Task: estimate the PBE result for ScAlO3 (space group Cm) (on the lattice of ScGaO3).
Answer: ⟨d$_{NN}$⟩ 1.934 Å and average first-shell bond length around the Al site 1.944 Å

Task: estimate the PBEsol result for HfGeO$_4$ (space group Cmmm) (biaxial ε$_∥$ = -1.6%, (010) plane).
Answer: calculated direct gap E$_g$,dir 1.802 eV

Task: estimate the PBEsol result for Sr$_2$HfSnO$_6$ (space group I4/m) (remark: doubtful).
Answer: m$_h$* (harmonic average over directions) 2.293 m0

Q: What does HSE06 give for Sc$_2$AlN$_3$ (space group P-3m1) (under uniaxial strain of -1% in the [11-20] direction)?
A: The calculated direct gap E$_g$,dir is 2.374 eV.